compound	system	functional	remark	log10(rate on TiN(100) / rate on SiO₂) at 350 °C
clean TiN(100) versus amorphous SiO₂ with a surface OH density of 4.1 per nm²	initial uptake of dicarbonyl(cyclopentadienyl)(ethyl)ruthenium with no inhibitor, precursor at 10 Pa	transition-state theory on rev-vdW-DF2//r2SCAN+rVV10 (no better than guessing on published processes)	this method missed its lab check on sticking probabilities; first steps on ideal surfaces, not a film's selectivity; one patch of a glass that a learned potential made; the slab has a lower form; this approach missed its lab check on selectivity; uptake on SiO2 is rough; uptake on TiN(100) may be too high	1.7